Within PBEsol, tetragonal TiNiCuSi<sub>2</sub> [I-4m2, No. 119] (in the ZrNiCuSi<sub>2</sub> lattice) (remark: without LO-TO splitting) is found to have a highest Γ-point phonon frequency of 531 cm^-1.
Within r2SCAN, monoclinic Sr<sub>2</sub>TaNbF<sub>14</sub> [Pm, No. 6] (+1.5% biaxial strain in (001), no Poisson relaxation) (remark: without LO-TO splitting) is found to have a highest Γ-point phonon frequency of 651 cm^-1.
trigonal Co<sub>2</sub>Al<sub>2</sub>Si [P-3m1, No. 164] (+2% uniaxial deformation along [0001], cell otherwise fixed) was studied in HSE06 (remark: without LO-TO splitting), where its highest Γ-point phonon frequency equals 384 cm^-1.
Within LDA, tetragonal TlHCl [I4/mmm, No. 139] (remark: without LO-TO splitting) is found to have a highest Γ-point phonon frequency of 4118 cm^-1.